{"formula": "defect chalcopyrite ZnGa2Te4", "sg": "I-4", "case": "temperature: 300", "xc": "Boltzmann equation in PET-MAD, on a structure that the potential relaxed and DFT didn't", "ratio of coherences' conductivity κC to total lattice thermal conductivity at 300 K (Boltzmann equation, machine-learned force field) [%]": 0.67, "τ_4ph⁻¹/τ_tot⁻¹ for heat-carrying phonons at T = 300 K (machine-learned potential, Boltzmann equation) [%]": 7.2, "phonon MFP at 50% of cumulative κL at 300 K from the Boltzmann transport equation with an MLIP [nm]": 99.5, "lattice contribution to the a-axis thermal conductivity at 300 K (MLFF + BTE) [W m-1 K-1]": 5.81, "lattice thermal conductivity κb at 300 K from BTE calculations with an ML potential [W m-1 K-1]": 5.81, "κL along c at 300 K (MLIP-BTE) [W m-1 K-1]": 6.83}
{"formula": "lithium thallium molybdenum oxide LiTl₃Mo₂O₈", "sg": "P6₃mc", "xc": "r2SCAN meta-GGA", "theoretical band gap [eV]": 4.0}
{"formula": "SiSe", "sg": "Cmc21", "case": "temperature: 750", "xc": "r2SCAN+rVV10", "c-axis phonon thermal conductivity κph at T = 750 K (Boltzmann transport equation, r²SCAN meta-GGA) [W m-1 K-1]": 4.65}
{"formula": "MgGa2", "sg": "Pbam", "xc": "r2SCAN meta-GGA", "magnetic moment per atom [μB per atom]": 0.0}